Simulation summary

Q: What does r2SCAN meta-GGA give for Pt$_2$Al$_3$ (P-3m1)?
A: The average self-force constant of Pt is 172 N/m and the average self-force constant of Al is 131 N/m.